Crystal & System & Method & Shortest bond from adsorbate N to surface Ir [Å] \\
\hline
adsorbed N atom on CO-precovered Ir(111), CO precoverage 7.8 × 10¹⁴ cm⁻² & simulation cell of 1.03 nm² in the surface plane & rev-vdW-DF2 & 1.95 \\